Calculated properties

compound & space group & system & method & remark & result \\
\hline
WMoTe4 & No. 12 & +1.5% uniaxial strain along [010] & rev-vdW-DF2 & doubtful & harmonic mean of the directional hole effective masses 1.419 m₀ \\
BaAl2HfO6 & P4/mmm & - & GGA-PBE & - & harmonic mean of the directional hole effective masses 2.051 m₀ \\
GaAlN2 & No. 156 & +1.5% biaxial strain in the (11-20) plane & r²SCAN & - & harmonic mean of the directional hole effective masses 0.619 m₀; elastic strain energy 6.391 meV per atom; average of the two in-plane principal stresses (tension taken as positive) 6.243 GPa \\
SnZnO2 & No. 6 & - & GGA-PBE & - & harmonic mean of the directional hole effective masses 2.363 m₀ \\
Ga2PAs & No. 115 & -0.5% biaxial strain in the (100) plane & GGA-PBE & - & harmonic mean of the directional hole effective masses 0.123 m₀; elastic strain energy 0.578 meV per atom; average of the two in-plane principal stresses (tension taken as positive) -0.781 GPa \\
B2NP & P-6m2 & at 1.5 GPa & rSCAN & - & harmonic mean of the directional hole effective masses 0.118 m₀ \\
BaPbHf2O6 & P4/mmm & +1.8% shear strain between [100] and [001] & r²SCAN & doubtful & harmonic mean of the directional hole effective masses 1.576 m₀ \\
thenardite (Na2SO4) & Fddd & - & rSCAN & doubtful & harmonic mean of the directional hole effective masses 4.156 m₀ \\
Cs2Ba2Cl5Br & Cmmm & - & GGA-PBEsol & doubtful & harmonic mean of the directional hole effective masses 2.486 m₀ \\
YScAlN3 & No. 156 & - & GGA-PBEsol & doubtful: the gap is so narrow that the bands may be inverted & harmonic mean of the directional hole effective masses 0.425 m₀ \\
SiSSe & No. 156 & on the lattice of GeSSe & DFT-LDA & - & harmonic mean of the directional hole effective masses 0.463 m₀; G_VRH 27.55 GPa; Young's modulus (Voigt–Reuss–Hill average) 65.02 GPa; C11 132.7 GPa; C12 26.50 GPa \\
Ca2HfZrO6 & No. 123 & - & DFT-LDA & doubtful & harmonic mean of the directional hole effective masses 1.260 m₀ \\
Ti3SnC4 & No. 215 & - & DFT-LDA & - & harmonic mean of the directional hole effective masses 1.670 m₀ \\
calcium hydride iodide (CaHI) & - & two-dimensional crystal & GGA-PBEsol & doubtful & harmonic mean of the directional hole effective masses 0.620 m₀ \\
Y2Ge2O5 & No. 164 & - & DFT-LDA & - & harmonic mean of the directional hole effective masses 1.637 m₀ \\
AlIn2GaO6 & No. 146 & - & GGA-PBEsol & - & harmonic mean of the directional hole effective masses 1.864 m₀ \\